Computed values

- Sc2PtBe (Fm-3m): DFT (r2SCAN) E_f -0.7 eV per atom
- As1 Fe2 O5 (C2/c, monoclinic): PBE0 E_f -1.5 eV per atom
- GdTa3O9 (P321): DFT-PBE E_f -3.0 eV per atom
- Hg1 Po1 Sn1 (P4/nmm, tetragonal): r2SCAN+rVV10 E_f -0.1 eV per atom